DFT results

Formula	Symmetry	Method	Result
NaTlPdF6	R3, no. 146	r2SCAN	E_form -1.99 eV per atom
CsBaBi	P-62m, no. 189	r²SCAN+rVV10	theoretical density 5.47 g cm⁻³; atomization energy per atom 2.70 eV per atom
LuIrGa2	Cmcm, no. 63	r2SCAN	volume 17.5 Å³ per atom
Ba2MgCl6	I4/m, no. 87	r²SCAN+rVV10	theoretical density 3.69 g cm⁻³; energy above the convex hull of competing phases 35 meV/atom; atomization energy per atom 4.30 eV per atom
Cs2LiCeBr6	Fm-3m	r²SCAN+rVV10	volume 34.6 Å³ per atom
YCuZnP2	P3m1, no. 156	r²SCAN+rVV10	theoretical density 5.30 g cm⁻³; energy above the convex hull of competing phases -40 meV/atom; atomization energy per atom 4.37 eV per atom
La3Ga	P6_3/mmc, no. 194	r2SCAN	K_0 40 GPa
Ti3V3BP2	P-62m, no. 189	r2SCAN	volume 12.9 Å³ per atom